First-principles data

With PET-OMat-S (machine-learned potential), we obtain for Ni6CSi2 (P-62m) (remark: without LO-TO splitting) a highest zone-center phonon frequency of 512 cm⁻¹.

Calculations on zinc blende InN (+3% biaxial strain in the (111) plane) with GGA-PBE yield an energy relative to the unstrained cell of 20.86 meV/atom and a mean in-plane stress, positive in tension of 6.979 GPa.